formula & space group & system & theory & remark & result \\
\hline
Sn₃CdSe₄(101̄0) surface & R3̄m & 3.6 Å thick film & DFT (PBEsol) & - & surface formation energy 0.41 J/m² \\
SnInAu₂Ba & - & (100) film, thickness ≈ 9 Å, Pt substituted for the outermost Au & DFT (PBEsol) & doubtful & near-Fermi-level density of states (DOS, window half-width ≈ 0.2 eV) 0.675 states/eV per atom \\
orthorhombic germanium monosulfide & Pnma & tungsten dopant on a germanium site, 1/16 substitution & rVV10 & - & unit cell dimension a 10.89 Å; cell parameter along the b axis 3.711 Å; lattice constant c 4.326 Å; average bond length at the dopant site (3 nearest neighbors) 2.456 Å; lattice volume change on a per-atom basis -2.027 % \\
Cu₂La₂AsP & C2/m & - & BEEF-vdW & doubtful: it includes the strain energy of another functional's geometry & energy relative to the composition-weighted average of LaCuP and LaCuAs in their P63/mmc forms 2.012 meV per atom \\